Sr<sub>3</sub>Ca<sub>3</sub>GeO<sub>8</sub> [C2/m], biaxially strained by -1.5% in the (001) plane by r2SCAN+D3(BJ) => volume 14.9 A^3/atom
InGa<sub>3</sub>Ge<sub>4</sub>O<sub>14</sub> [R-3m] by PBEsol (remark: doubtful) => directionally averaged hole effective mass (harmonic mean) 1.706 m_0
K<sub>4</sub>AuCl<sub>3</sub> [Pm-3m] by r2SCAN+SOC => heat of formation -1.70 eV atom⁻¹
Y6Pd2LiAg3 [I4mm] by LDA (remark: doubtful: it includes the strain energy of another functional's geometry) => heat of formation -0.44 eV atom⁻¹